Computed values

Crystal; System; Functional; Remark; Result
amorphous LaAlO3 network; reaction Al-O + CH3OH → Al-OCH3 + H-O of one molecule with one Al-O bond, one typical scissile bond of 1.75 Å, first coordination shell of the attacked Al: 4 O, of the leaving O: 2 Al, 2 La at 85°, 121° and 126° from the bond; transition-state theory on r2SCAN+rVV10; "not checked against measurements; a learned potential made the glass; other bonds change too; the search is unsure in glasses with a metal; includes the molecule's move from another atom, where it may react more easily; the attacked bond doesn't fully break; a higher saddle may lie on the way; no tunnelling or back reaction"; "decadic logarithm of the rate coefficient in s⁻¹ for a molecule in the site neighbouring the bond at 400 °C 8.2; decadic logarithm of the rate coefficient in s⁻¹ for a molecule in the site neighbouring the bond at 900 °C 10.4"
inward diffusion of N at the stepped Ir(211) surface; the most weakly bound atom of an adsorbed layer of 5.5 N atoms/nm² (4 per cell), with the others left on the surface, from its most stable site up to 2.15 Å deep to that 2.15 to 4.3 Å deep; RPBE + harmonic transition-state theory on rescaled rev-vdW-DF2 geometries and vibrations; not checked against measurements; "log₁₀(k/s⁻¹) at 200 °C -12.7; log₁₀(k/s⁻¹) at 300 °C -8.2; log₁₀(k/s⁻¹) at 400 °C -5.0"
inward diffusion of P at the Si-terminated C49-TiSi2(021) surface; axes a < c < b, 1.2 P atoms/nm², from its most stable site on the surface to that up to 2.37 Å deep; BEEF-vdW + harmonic transition-state theory on rescaled rev-vdW-DF2 geometries and vibrations; "not checked against measurements; the real surface would probably be partly covered by its own adatoms; the saddle leads to a state with a displaced host atom"; "log₁₀(k/s⁻¹) at 200 °C -28.8; log₁₀(k/s⁻¹) at 300 °C -21.7; log₁₀(k/s⁻¹) at 400 °C -16.7"
inward hopping of O atoms at the Ti5Si3(0001) surface with Si/Ti termination; most weakly bound O adatom at a coverage of 4.2 atoms/nm² (2 per cell), the rest remaining adsorbed, from its most stable surface site to its most stable subsurface site within 2.15 Å of the surface; rev-vdW-DF2 + harmonic transition-state theory; "not checked against measurements; the saddle leads to a state with another adatom moved"; "log₁₀(k/s⁻¹) at 200 °C 0.1; log₁₀(k/s⁻¹) at 300 °C 2.3; log₁₀(k/s⁻¹) at 400 °C 3.9"
amorphous Si4O5N2 network; reaction Si-N + HCl → Si-Cl + H-N of one molecule with one Si-N bond, cleavage of one 1.75 Å bond selected for a low-lying TS, attacked Si coordinated to 2 O and 2 N, departing N to 3 Si at 115° and 129° relative to the cleaved bond; transition-state theory on r2SCAN+rVV10; "not checked against measurements; a learned potential made the glass; may be several orders of magnitude too high; rough, as the saddle's unstable mode wasn't resolved; the attacked bond doesn't fully break; no tunnelling or back reaction"; "decadic logarithm of the rate coefficient in s⁻¹ for a molecule in the site neighbouring the bond at 25 °C 3.1; log10 of the reaction rate per bond in s⁻¹ at 25 °C, in equilibrium with the gas at 1 bar 3.0"
outward diffusion of N at the stepped Ru(10-15) surface; 1.0 N atoms/nm², from its most stable site 2.15 to 4.3 Å deep to that up to 2.15 Å deep; r2SCAN+rVV10 + harmonic transition-state theory on rescaled rev-vdW-DF2 geometries and vibrations; the same calculation in rev-vdW-DF2 missed its lab check; "log₁₀(k/s⁻¹) at 200 °C 0.9; log₁₀(k/s⁻¹) at 300 °C 3.0; log₁₀(k/s⁻¹) at 400 °C 4.4"
inward diffusion of N at the Mo(100) surface; the most weakly bound atom of an adsorbed layer of 5.0 N atoms/nm² (4 per cell), with the others left on the surface, from its most stable site on the surface to that up to 2.15 Å deep; BEEF-vdW + harmonic transition-state theory on rescaled rev-vdW-DF2 geometries and vibrations; not checked against measurements; "log₁₀(k/s⁻¹) at 200 °C -13.4; log₁₀(k/s⁻¹) at 300 °C -8.9; log₁₀(k/s⁻¹) at 400 °C -5.7"
B diffusion into the Al-terminated NiAl(100) surface; 1.5 B/nm², most stable site at depth ≤ 2.15 Å → most stable site at 2.15–4.3 Å depth; r2SCAN+rVV10 + harmonic transition-state theory on rescaled rev-vdW-DF2 geometries and vibrations; "not checked against measurements; a host atom moved far off its site; metastable, as a structure with a displaced host atom lies lower; run without spin, though it may be magnetic; a lower route may have been missed"; "log₁₀(k/s⁻¹) at 200 °C 2.9; log₁₀(k/s⁻¹) at 300 °C 4.6; log₁₀(k/s⁻¹) at 400 °C 5.8"
amorphous SiBCN with 8 at.% H (Si28B24N54C8H10 model); reaction B-N + CH3OH → B-OCH3 + H-N of one molecule with one B-N bond, at one reaction site screened for a low transition-state energy, with a 1.46 Å bond, first shell of attacked B: 2 N and 1 C, of leaving N: 1 B and 2 Si at 109° and 114° from that bond; transition-state theory on r2SCAN+rVV10; "not checked against measurements; the glass is a bond-switching model; this glass's gap and easiest reactions may be those of defects; may be several orders of magnitude too high; the attacked bond doesn't fully break; no tunnelling or back reaction"; "decadic logarithm of the rate coefficient in s⁻¹ for a molecule in the site neighbouring the bond at 25 °C 2.0; log10 of the reaction rate per bond in s⁻¹ at 25 °C, in equilibrium with the gas at 1 bar 2.0"
N diffusion into the Al-terminated Al3Ti(110) surface; most weakly bound N adatom at a coverage of 5.7 atoms/nm² (4 per cell), the rest remaining adsorbed, from its most stable surface site to its most stable subsurface site within 2.15 Å of the surface; rev-vdW-DF2 + harmonic transition-state theory; not checked against measurements; "log₁₀(k/s⁻¹) at 200 °C 8.2; log₁₀(k/s⁻¹) at 300 °C 9.0; log₁₀(k/s⁻¹) at 400 °C 9.6"
amorphous HfSiO4 network; reaction Hf-O + HBr → Hf-Br + H-O of one molecule with one Hf-O bond, at one 1.99 Å bond selected for a low transition-state energy, attacked Hf coordinated by 5 O, leaving O by 1 Si and 1 Hf, Hf–O–Si angle 109°; transition-state theory on r2SCAN+rVV10; "not checked against measurements; a learned potential made the glass; may be several orders of magnitude too high; the search is unsure in glasses with a metal; the attacked bond doesn't fully break; no tunnelling or back reaction"; "decadic logarithm of the rate coefficient in s⁻¹ for a molecule in the site neighbouring the bond at 25 °C 8.2; log10 of the reaction rate per bond in s⁻¹ at 25 °C, in equilibrium with the gas at 1 bar 8.1"
amorphous As2Se3; reaction Se-Se + H2O → Se-OH + H-Se of one molecule with one Se-Se bond, at one 2.36 Å bond picked for a low transition state, with the attacked Se bonded to 1 Se and 1 As, and the leaving Se to 1 Se and 1 As at an angle of 99° to the bond; transition-state theory on r2SCAN+rVV10; "not checked against measurements; a learned potential made the glass; may be several orders of magnitude too high; a higher saddle may lie on the way; no tunnelling or back reaction"; "decadic logarithm of the rate coefficient in s⁻¹ for a molecule in the site neighbouring the bond at 25 °C -10.3; log10 of the reaction rate per bond in s⁻¹ at 25 °C, in equilibrium with the gas at 1 bar -14.0"
inward diffusion of Cl at the Si-terminated PtSi(011) surface; axes b < a < c, 1.3 Cl atoms/nm², from its most stable site on the surface to that 2.37 to 4.73 Å deep; BEEF-vdW + harmonic transition-state theory on rescaled rev-vdW-DF2 geometries and vibrations; "not checked against measurements; rough, as the saddle is mainly a motion of other atoms; the saddle leads to a state with a displaced host atom"; "log₁₀(k/s⁻¹) at 200 °C -60.5; log₁₀(k/s⁻¹) at 300 °C -47.8; log₁₀(k/s⁻¹) at 400 °C -38.9"
inward hopping of H atoms at the RuAl(110) surface with Al/Ru termination; inward hop of the weakest-bound adsorbed H (10.5 nm⁻², 8/cell) from its most stable surface site to the most stable site ≤2.15 Å under the surface, other adatoms remaining on top, no tunneling; rev-vdW-DF2 + harmonic transition-state theory; not checked against measurements; "log₁₀(k/s⁻¹) at 200 °C 2.4; log₁₀(k/s⁻¹) at 300 °C 4.3; log₁₀(k/s⁻¹) at 400 °C 5.6"
Si22C22O33H66 supercell representing low-k OSG (SiCOH) with one terminal methyl per Si; reaction Si-O + CH3OH → Si-OCH3 + H-O of one molecule with one Si-O bond, single typical site: bond length 1.62 Å, Si under attack with 3 O and 1 C neighbors, departing O with 2 Si neighbors and a bond angle of 132°; transition-state theory on r2SCAN+rVV10; "not checked against measurements; the glass is a bond-switching model; may be several orders of magnitude too high; no tunnelling or back reaction"; "decadic logarithm of the rate coefficient in s⁻¹ for a molecule in the site neighbouring the bond at 25 °C -20.5; log10 of the reaction rate per bond in s⁻¹ at 25 °C, in equilibrium with the gas at 1 bar -20.6"
outward N migration at the Al-terminated (110) surface of TiAl in its γ phase; indices of the four-atom cell, 1.5 N atoms/nm², from its most stable site up to 2.15 Å deep to that on the surface; BEEF-vdW + harmonic transition-state theory on rescaled rev-vdW-DF2 geometries and vibrations; not checked against measurements; "log₁₀(k/s⁻¹) at 200 °C -6.1; log₁₀(k/s⁻¹) at 300 °C -2.8; log₁₀(k/s⁻¹) at 400 °C -0.4"